Calculated properties

Formula & Case & Theory & Remark & C11 [GPa] & C22 [GPa] & C33 [GPa] & C23 [GPa] & C13 [GPa] & C12 [GPa] \\
\hline
Hf₀.₅Zr₀.₅O₂ (Pca2₁) doped with Ti at 6.25% of the cation sublattice & (001) film, +2% biaxial strain, Hf₁₅Zr₁₅Ti₂O₆₄ SQS cell, single domain, axis 1 = long axis, axis 3 ∥ P (fluorite reference) & LDA & not checked against measurements & 248 & 359 & 342 & 103 & 67 & 69 \\